First-principles data

According to vdW-DF2, the (11-20) CuSrAs surface [P-6m2] (10.4 Å film) (remark: doubtful: it includes the strain energy of another functional's geometry) has a surface energy per unit area of 0.75 J m⁻².
According to PET-MAD-S 1.6 (machine-learned potential), the (10-10) surface of HfTiInN [P-3m1] (8.2 Å film) has a surface energy per unit area of 2.35 J m⁻².
According to HSE06 hybrid DFT, the (11-20) MnSrTeO6 surface [P312] (5.1 Å film) has a surface energy per unit area of 1.12 J m⁻².
At the PET-MAD-S 1.6 (machine-learned potential) level, the (100) Rh2Ti surface [Pnma] (10.5 Å film) shows a surface energy per unit area of 2.64 J m⁻².
At the WC level, the (010) AgPd3Te surface [P2_1/m] (9.4 Å film) (remark: doubtful: it includes the strain energy of another functional's geometry) shows a surface energy per unit area of 1.05 J m⁻².
According to r2SCAN meta-GGA, the (100) Si2CGe surface [Fmm2] (12.2 Å film) has a surface energy per unit area of 1.08 J m⁻².
According to r2SCAN meta-GGA, the (010) Au3InSbBi surface [P2_1/m] (6.1 Å film) (remark: doubtful: it includes the strain energy of another functional's geometry) has a surface energy per unit area of 0.51 J m⁻².
At the r2SCAN meta-GGA level, the (11-20) surface of SrMgAu2Zn2 [P-3m1] (6.7 Å film) shows a surface energy per unit area of 0.96 J m⁻².
At the HISS level, the (100) SmSF surface [P4/nmm] (3.9 Å film) (remark: doubtful: it includes the strain energy of another functional's geometry) shows a surface energy per unit area of 0.38 J m⁻².
According to SevenNet-l3i5 (machine-learned potential), the (110) surface of Pt4Au5 [I4/mmm] (6.0 Å film) has a surface energy per unit area of 1.60 J m⁻².
At the HSE06 hybrid DFT level, the (100) ZnAgHf surface [P4/nmm] (7.8 Å film) (remark: doubtful: it includes the strain energy of another functional's geometry) shows a surface energy per unit area of 1.57 J m⁻².
According to SCAN+rVV10, the (110) NaCl-type BaPo surface (5.0 Å film) (remark: doubtful: it includes the strain energy of another functional's geometry) has a surface energy per unit area of 0.52 J m⁻².
At the r2SCAN meta-GGA level, the (11-20) AlCuNiZr surface [P-6m2] (8.3 Å film) shows a surface energy per unit area of 2.07 J m⁻².
At the DFT-LDA level, the (100) ZnCdMgTe3 surface [Imm2] (8.9 Å film) (remark: doubtful: it includes the strain energy of another functional's geometry) shows a surface energy per unit area of 0.38 J m⁻².
According to BLYP, the (100) AuPdLaGe2 surface [P4/nmm] (8.8 Å film) (remark: doubtful: it includes the strain energy of another functional's geometry) has a surface energy per unit area of 0.55 J m⁻².
At the r2SCAN meta-GGA level, the (110) InAuLa surface [Pnma] (8.1 Å film) shows a surface energy per unit area of 1.06 J m⁻².